With rev-vdW-DF2, we obtain for the reaction Ir(MeCp)(chd)* → Ir(cyclo[CH2CHCHCHCHCH])(MeCp)* + H* on Ir(211) precovered with 7.7 O per nm² (1.82 nm² cell, chd: 1,3-cyclohexadiene) (remark: this method missed its lab check on clean surfaces' barriers; the barrier may be far too high, as the path may not begin at the reactant's lowest pose) a transition-state energy relative to the gas-phase reactant of -1.18 eV. Calculations on the reaction MoBr4* → MoBr3* + Br* on Mo(110) precovered with 14.3 Al per nm² (1.12 nm² cell) with optB88-vdW//rev-vdW-DF2 (remark: the same calculation in rev-vdW-DF2 missed its lab check on clean surfaces' barriers) yield a transition-state energy relative to the gas-phase reactant of -3.53 eV.